ThRh2B2C (I4/mmm) | DFT (r2SCAN) | E_form: -0.74 eV atom⁻¹
AlN: AlN with 1 C, 1 Sc and 3 H added, and 1 Al removed, structure 201cbb | DFT (r2SCAN) | E − E_initial: -0.64 eV
Ba2HfSiO6 (Fm-3m) | DFT (r2SCAN) | mean atomic volume: 12.4 Å^3/atom
TlAcOF2 (P4/nmm) | vdW-DF-cx | mean atomic volume: 19.5 Å^3/atom